MgAl(BO$_{3}$)(CO$_{3}$) [#146]
functional: r²SCAN+rVV10
bulk modulus: 151 GPa

Dy$_{2}$O$_{3}$ [#206]
functional: r2SCAN
bulk modulus: 156 GPa
observed: bulk modulus = 150 GPa (293 K)

Tl$_{8}$Al$_{6}$Si$_{6}$O$_{24}$ClF [#195]
functional: r2SCAN
bulk modulus: 84 GPa

wurtzite-derived Mg2SbN3 [Cmc21]
functional: r²SCAN+rVV10
bulk modulus: 127 GPa

La4InS3 [Pm-3m]
functional: r2SCAN
bulk modulus: 68 GPa

Ba3Ti3O6(BO3)2 [P31m]
functional: r2SCAN
bulk modulus: 120 GPa

Mn$_{5}$Ti$_{3}$GeO$_{18}$ [#8]
functional: r2SCAN
bulk modulus: 180 GPa

CuPd$_{4}$O$_{5}$ [#40]
functional: r²SCAN+U
bulk modulus: 178 GPa

V$_{3}$O$_{4}$ [#227]
functional: r2SCAN
bulk modulus: 201 GPa

pyrargyrite (Ag$_{3}$SbS$_{3}$)
functional: r²SCAN+rVV10
bulk modulus: 36 GPa

Zn$_{5}$Ga$_{20}$O$_{2}$N$_{22}$ [#44]
functional: r2SCAN
bulk modulus: 122 GPa

KBaPb$_{2}$Hf$_{2}$TiTaS$_{12}$ [#2]
functional: r2SCAN
bulk modulus: 39 GPa

cubic perovskite LiBaF$_{3}$
functional: r2SCAN
bulk modulus: 80 GPa
observed: bulk modulus = 74.24 GPa (single crystal, 293 K, adiabatic, ultrasonic pulse)

Zr$_{3}$Nb$_{2}$Sn$_{3}$ [#193]
functional: r2SCAN
bulk modulus: 128 GPa

Ba2CuNbO6 [Fm-3m]
functional: r²SCAN+U
bulk modulus: 149 GPa

CaCdS2 [P3m1]
functional: r2SCAN
bulk modulus: 53 GPa

Y$_{2}$GaP [#63]
functional: r2SCAN
bulk modulus: 79 GPa

KFePtO$_{4}$ [#11]
functional: r²SCAN+U
bulk modulus: 77 GPa

V3SiC2 [P63/mmc]
functional: r2SCAN
bulk modulus: 237 GPa

Mg$_{3}$ZnInAsSe$_{4}$ [#160]
functional: r2SCAN
bulk modulus: 53 GPa

YGa$_{3}$(BO$_{3}$)$_{3}$(OH)$_{3}$ [#146]
functional: r2SCAN
bulk modulus: 147 GPa

K2Au [I4/mcm]
functional: r2SCAN
bulk modulus: 11 GPa

CsInTe$_{2}$ [#140]
functional: r²SCAN+rVV10
bulk modulus: 19 GPa

Ba$_{2}$MgB$_{2}$N$_{4}$ [#122]
functional: PBEsol
bulk modulus: 66 GPa